{"formula": "monoclinic francium yttrium lutetium sulfide Fr3YLu2S6", "sg": "C2/m, #12", "case": "at 1 GPa", "xc": "DFT (r2SCAN)", "hole mass (harmonic mean over directions) [m_e]": 0.578}
{"formula": "TaC", "sg": "P63/mmc", "case": "started as NiAs type", "xc": "LAK", "energy of formation [eV/atom]": -0.3, "experiment": "TaC (Fm-3m): formation enthalpy = -144.1 kJ/mol (298 K)"}
{"formula": "trigonal Fe5Pd intermetallic", "sg": "P-3m1, #164", "xc": "PBEsol+DMFT", "largest lasting moment of a d shell in the paramagnet [μB]": 2.114, "largest instantaneous moment of a d shell [μB]": 2.555}
{"formula": "cubic chromium silver mercury selenide Cr4AgHgSe8", "sg": "F-43m, #216", "xc": "TPSS", "net moment [μB/atom]": 0.8}
{"formula": "orthorhombic MnFePtNi intermetallic", "sg": "Imm2, #44", "xc": "optB88-vdW", "density of states within about 0.4 eV of the Fermi level [states/eV per atom]": 1.312, "largest spin moment on one atom [μB]": 2.661}
{"formula": "monoclinic As2Ba3In2P2", "sg": "Cm, #8", "case": "(001) in-plane biaxial strain of +1.5%", "xc": "GW (G₀W₀@r²SCAN)", "calculated smallest direct gap [eV]": 1.095}
{"formula": "Ge3S4Te2", "sg": "P-3m1", "xc": "TPSS", "density of states within about 0.2 eV of the Fermi level [states/eV per atom]": 0.511}
{"formula": "A15 Fe", "xc": "DFT (PBEsol)", "net moment [μB/atom]": 2.0, "experiment": "Fe (Im-3m): saturation moment per atom = 2.221 μB (extrapolated to 0 K)"}
{"formula": "cubic potassium molybdenum sulfide K3MoS4", "sg": "I-43m, #217", "xc": "MACE-MPA-0 (machine-learned potential)", "remark": "without LO-TO splitting", "top optical phonon [cm-1]": 392}
{"formula": "orthorhombic Cd2S2SeZn", "sg": "Imm2, #44", "xc": "DFT (LDA)", "calculated smallest direct gap [eV]": 0.821}
{"formula": "Sb3Se4", "sg": "R-3m", "case": "-3.6% uniaxial strain along [11-20], other dimensions held", "xc": "r²SCAN+D3(BJ)", "density of states within about 0.2 eV of the Fermi level [states/eV per atom]": 0.400, "energy relative to the unstrained cell [meV/atom]": 5.708, "uniaxial stress, positive in tension [GPa]": -1.778}
{"formula": "ScTe2", "sg": "Immm", "xc": "SevenNet-l3i5 (machine-learned potential)", "bulk modulus [GPa]": 43}
{"formula": "monoclinic Fe3Pt2Ni intermetallic", "sg": "C2/m, #12", "case": "at 3 GPa", "xc": "EAM (force field)", "volume [Å³/atom]": 12}
{"formula": "tetragonal calcium scandium oxide Ca3Sc2O6", "sg": "I4/mmm, #139", "xc": "DFT (PBEsol)", "calculated band gap [eV]": 2.9}
{"formula": "monoclinic As3Na2Pb4Rb2Sb", "sg": "Cm, #8", "xc": "hybrid DFT (HSE06)", "lattice constant a [Å]": 25.54, "lattice constant b [Å]": 4.356, "lattice constant c [Å]": 7.537, "density [g/cm³]": 5.767, "mean distance to the nearest neighbour [Å]": 2.958, "β of the conventional cell [°]": 107.0}
{"formula": "rhombohedral magnesium mercury zinc sulfide Mg3HgZnS5", "sg": "R3m, #160", "xc": "DFT (PBEsol)", "calculated band gap [eV]": 1.2}
{"formula": "trigonal potassium vanadium bromide KV2Br6", "sg": "P-31m, #162", "case": "treated as non-magnetic", "xc": "DFT (r2SCAN)", "volume [Å³/atom]": 30}
{"formula": "RbCuF6", "sg": "R-3m", "xc": "rSCAN", "remark": "doubtful: it includes the strain energy of another functional's geometry", "energy of formation [eV/atom]": -1.6}
{"formula": "tetragonal NbO4Y", "case": "(001) in-plane biaxial strain of -2%", "xc": "DFT (r2SCAN)", "mean electron mass [m_e]": 2.31}
{"formula": "orthorhombic Ge3OTi4", "sg": "Cmmm, #65", "xc": "hybrid DFT (HSE06)", "remark": "without LO-TO splitting", "top optical phonon [cm-1]": 512}
{"formula": "orthorhombic Sc2PtCoGa4 intermetallic", "sg": "Amm2, #38", "xc": "DFT (PBEsol)", "density of states within about 0.2 eV of the Fermi level [states/eV per atom]": 0.607}
{"formula": "Nb3SnC", "sg": "Cmcm", "xc": "DFT (PBEsol)", "volume [Å³/atom]": 16}
{"formula": "HfZrTa6Ge4", "sg": "Amm2", "xc": "DFT (r2SCAN)", "energy of formation [eV/atom]": -0.5}
{"formula": "monoclinic As3Mg2PPt10", "sg": "C2, #5", "xc": "hybrid DFT (HSE06)", "remark": "doubtful: it relaxed to a cell whose proportions differ from the given one's by over 8%", "volume [Å³/atom]": 17}
{"formula": "trigonal hafnium zirconium tantalum selenide HfZrTaSe6", "sg": "P3m1, #156", "case": "(0001) in-plane biaxial strain of +0.5%", "xc": "rev-vdW-DF2", "density of states within about 0.2 eV of the Fermi level [states/eV per atom]": 0.333, "energy relative to the unstrained cell [meV/atom]": 0.436, "mean in-plane stress, positive in tension [GPa]": 0.648}
{"formula": "hexagonal BP", "sg": "P6_3/mmc, #194", "xc": "B1WC", "calculated band gap [eV]": 1.3, "experiment": "BP (adamantine, F-43m): band gap = 2.0 eV (300 K)"}
{"formula": "rhombohedral Pt5Zn3 intermetallic", "sg": "R-3m, #166", "xc": "DFT (r2SCAN)", "energy of formation [eV/atom]": -0.4}
{"formula": "rhombohedral Al2Ga5P3Sb4", "sg": "R3m, #160", "case": "(0001) in-plane biaxial strain of +2%", "xc": "vdW-DF2", "energy relative to the unstrained cell [meV/atom]": 6.694, "mean in-plane stress, positive in tension [GPa]": 1.864}
{"formula": "orthorhombic AsAu2Cs4P", "sg": "Amm2, #38", "case": "-0.8% strain applied along the [100] axis", "xc": "hybrid DFT (HSE06)", "lattice constant a [Å]": 6.776, "lattice constant b [Å]": 11.07, "lattice constant c [Å]": 7.803, "density [g/cm³]": 5.852, "mean distance to the nearest neighbour [Å]": 3.056, "shortest distance from As to its first shell of neighbours [Å]": 2.512}
{"formula": "TaMoV2GeSi", "sg": "Pm", "xc": "DFT (r2SCAN)", "volume [Å³/atom]": 14}
{"formula": "tetragonal W2CoPd4Cu intermetallic", "sg": "P4/mmm, #123", "xc": "DFT (r2SCAN)", "net moment [μB/atom]": 0.5}
{"formula": "trigonal SrMg5Bi4 intermetallic", "sg": "P-3m1, #164", "xc": "hybrid DFT (HSE06)", "calculated band gap [eV]": 0.6}